First-principles data

(100) Sc3Ir2Cu surface (space group Cmmm), 9.1 Å thick layer by PBEsol -> E_vac − E_F 3.7 eV
(10-10) ZrCu3 surface (space group P63/mmc), 9.7 Å thick layer by optB88-vdW -> E_vac − E_F 3.5 eV
(10-11) Ti6Ni7 surface (space group R-3m), 4.0 Å thick layer by PBEsol -> E_vac − E_F 4.1 eV
Co2PtNi2Al5, (101) slab, approximately 8 Å thick, indexed in the ordered unit cell, with Si on the outermost Al sites by r²SCAN (remark: doubtful) -> E_vac − E_F 4.5 eV
(11-20) CaPtZn2 surface (space group R3m), 4.4 Å thick layer by PBEsol (remark: doubtful) -> E_vac − E_F 3.1 eV
LaCo2AsN (space group Cmcm), (100) surface, 7.5 Å film by PBEsol -> E_vac − E_F 3.8 eV
MgYAl4, (100) slab, thickness ≈ 9 Å, indexed as {11-20} in the underlying hexagonal cell by r²SCAN -> E_vac − E_F 4.1 eV
Ba2CaReO6 (space group I4/m), (100) surface, 11.8 Å film by r²SCAN+SOC -> E_vac − E_F 2.7 eV
(100) SrMgPd surface (space group Pnma), 15.0 Å thick layer by r²SCAN+D3(BJ)-ATM -> E_vac − E_F 3.6 eV
(110) BaSrSi surface (space group F-43m), 13.6 Å thick layer by LDA (remark: doubtful) -> E_vac − E_F 2.1 eV
(110) MnFe3PtPd surface (space group Pmm2), 4.3 Å thick layer by r²SCAN -> E_vac − E_F 4.6 eV
(100) Ba2Au surface (space group I4/mcm), 7.8 Å thick layer by r²SCAN -> E_vac − E_F 2.3 eV
(100) ZrIrSi surface (space group Pnma), 13.0 Å thick layer by HSE06 -> E_vac − E_F 4.9 eV
(010) ZrPt4Pd surface (space group Cmcm), 11.9 Å thick layer by PBEsol -> E_vac − E_F 4.8 eV
(11-20) SrCa3Cu4 surface (space group P3m1), 6.2 Å thick layer by HSE06 -> E_vac − E_F 3.2 eV
(110) AgCu9 surface (space group Pmmm), 6.3 Å thick layer by HSE06 -> E_vac − E_F 4.6 eV
(110) Ti3Se4 surface (space group C2/m), 13.3 Å thick layer by HISS -> E_vac − E_F 4.6 eV
(010) MnPt5Ni6 surface (space group Cmmm), 16.8 Å thick layer by GAM -> E_vac − E_F 5.0 eV
(100) CaIrFeGe2 surface (space group I-4m2), 6.1 Å thick layer by HSE06 -> E_vac − E_F 3.9 eV
Pt3Ag (space group R-3m), (11-20) surface, 5.5 Å film by PBEsol -> E_vac − E_F 5.2 eV
Sc2AlN3, (100) film, about 11 Å thick ({211} on the underlying cubic axes) by LDA (remark: doubtful) -> E_vac − E_F 3.8 eV
ZrAu2, (110) slab, ca. 10 Å thick by WC -> E_vac − E_F 4.5 eV
(10-10) CuIn6Sb2 surface (space group P-62m), 13.6 Å thick layer by LDA -> E_vac − E_F 4.2 eV
HfZrTa2Si2, (100) slab, ca. 8 Å thick by r²SCAN -> E_vac − E_F 4.2 eV
In5P2Sb3 (space group Immm), (010) surface, 5.8 Å film by r²SCAN+SOC -> E_vac − E_F 4.8 eV
(110) MgMnAu2 surface (space group P4/mmm), 6.8 Å thick layer by HSE06 -> E_vac − E_F 4.2 eV
(0001) Pt3Te2 surface (space group R32), 10.6 Å thick layer by LDA -> E_vac − E_F 5.4 eV
CoPt2Ni (space group I4/mmm), (100) surface, 3.8 Å film by PBEsol -> E_vac − E_F 5.5 eV
(100) PtNi4Cu4 surface (space group I4/mmm), 7.6 Å thick layer by LDA -> E_vac − E_F 4.4 eV
RhCo2Ni (space group P3m1), (11-20) surface, 6.4 Å film by PBEsol -> E_vac − E_F 4.6 eV
ScW (space group P4/nmm), (110) surface, 9.1 Å film by HSE06 -> E_vac − E_F 3.9 eV
(010) HfZrCoSi2 surface (space group C2/m), 3.8 Å thick layer by HSE06 -> E_vac − E_F 4.3 eV